Computed values

Ge-site C (C$_{Ge}$) in GeSi$_{5}$ (P-1) (1 out of 4) was studied in DFT (PBE), where its a-axis lattice constant equals 3.836 Å, its b-axis length equals 6.643 Å, its length of lattice vector c equals 10.12 Å, its avg. dopant–NN distance (4 neighbors) equals 2.067 Å and its ΔV$_{atom}$/V$_{atom}$ equals -5.302 %.
Within DFT-LDA, a neutral In vacancy (V$_{In}$) in ScCu$_{2}$InO$_{4}$ (P-3m1) (-1% biaxial strain in the (0001) plane, 32-atom supercell) (remark: doubtful) is found to have a net spin magnetisation per cell of 0.000 μ_B and a maximum local spin moment of 0.000 μ_B.
CdZnBr4 (P-1) was studied in RPBE+D3, where its theoretical E$_{gap}$ equals 3.09 eV.
Within RPBE, the (11-20) surface of alpha-GeTe (R3m) (8.5 Å film) is found to have an electron affinity χ of 3.95 eV. In experiments on GeTe (R3m), the electron affinity is 4.2 eV (2e+20 carriers per cm³, from Al-Al2O3-GeTe junction, tunnelling).